Crystal & Space group & System & Method & Result \\
\hline
ruthenium & P6$_{3}$/mmc, no. 194 & in biaxial tension in (0001), equal strains in the plane, free along its normal & DFT (r2SCAN) & Ru–Ru distance for the most elongated neighbor pair under 10% biaxial strain 2.975 Å; Ru–Ru distance for the most elongated neighbor pair under 12% biaxial strain 3.029 Å; Ru–Ru distance for the most elongated neighbor pair under 14% biaxial strain 3.083 Å; Ru–Ru distance for the most elongated neighbor pair under 16% biaxial strain 3.137 Å \\
ruthenium aluminide & Pm$\bar{3}$m, no. 221 & in shear on (110) along [1-10], other stresses relaxed & DFT (r2SCAN) & Ru–Ru distance for the most elongated Ru–Ru neighbor pair under 17.5% shear strain 3.286 Å; Ru–Ru distance for the most elongated Ru–Ru neighbor pair under 21% shear strain 3.356 Å; Ru–Ru distance for the most elongated Ru–Ru neighbor pair under 23.5% shear strain 3.407 Å; Ru–Ru distance for the most elongated Ru–Ru neighbor pair under 24.5% shear strain 3.430 Å; Ru–Ru distance for the most elongated Ru–Ru neighbor pair under 25.4% shear strain 3.451 Å; Ru–Ru distance for the most elongated Ru–Ru neighbor pair under 26.2% shear strain 3.472 Å \\